[DFT-r2SCAN] C3 Nb1 Ti5 (space group No. 12): CIELAB a* = -1, CIELAB chroma C* = 1
[DFT-r2SCAN] Ge2 Pt3 (space group No. 62): b* = 3
[DFT-r2SCAN] Ni1 P1 Pd1 (space group No. 189): CIELAB a* = 2, b* = 1, CIELAB chroma C* = 2
[r2SCAN+rVV10] Br2 Ce1 P1 Pu1 (space group No. 156): L* value = 50, CIELAB a* = 1, b* = -7, CIELAB chroma C* = 7
[DFT-r2SCAN] In1 Pd1 Sm1 (space group No. 189): b* = 4, CIELAB chroma C* = 6
[DFT-r2SCAN] Ir2 Ni3 (space group No. 166): b* = -1
[DFT-r2SCAN] Ni1 Pt1 (space group No. 139): CIELAB chroma C* = 4
[DFT-r2SCAN] Ir2 Mg3 Pd1 Y3 (space group No. 189): CIELAB a* = 4, CIELAB chroma C* = 4